First-principles data

PET-OMat-S (machine-learned potential) gives HfCrCSi in R3m a Voigt–Reuss–Hill shear modulus of 50.68 GPa, a VRH Young's modulus of 137.6 GPa, a C11 of 236.0 GPa, a C12 of 108.8 GPa, a C13 of 123.2 GPa and a C33 of 274.4 GPa. DFT (LDA) gives orthorhombic MnCd2SeTe2 in Imm2 (-1% isotropic strain within the (001) plane) a largest atomic spin magnetic moment of 4.676 μB. PET-MAD-S 1.6 (machine-learned potential) predicts that hexagonal Ni6HfGe3Si3 in P-6m2 (-2.25% (0001) biaxial strain, out-of-plane dimension fixed) has an E_strain of 14.90 meV atom⁻¹ and an average in-plane normal stress (+ tensile, − compressive) of -8.995 GPa. DFT-PBE gives cubic Sr2NaO6Br in Fm-3m (remark: doubtful) a hole effective mass (harmonic mean over directions) of 1.436 m0. DFT (r2SCAN) gives tetragonal TiWO4 in P-4m2 a N(E) within ~0.2 eV of EF of 1.026 states/eV per atom, a spin polarization P close to the Fermi level of 33.40 % and a largest atomic spin magnetic moment of 0.442 μB. DFT (LDA) predicts that orthorhombic ordered Hf0.25Ti0.75Si2 in Amm2 (-3% isotropic strain within the (100) plane) has a N(E) within ~0.4 eV of EF of 0.266 states/eV per atom. revPBE predicts that zinc-blende lead(II) selenide (remark: doubtful: it includes the strain energy of another functional's geometry) has a formation energy from the elements of -0.40 eV per atom. Measurements on PbSe (clausthalite, Fm-3m) find a formation enthalpy of -100 kJ/mol (298.15 K). DFT-PBE predicts that monoclinic Al2InN3 in Cm (+2.4% (010) biaxial strain, out-of-plane dimension fixed) has a calculated band gap of 1.31 eV.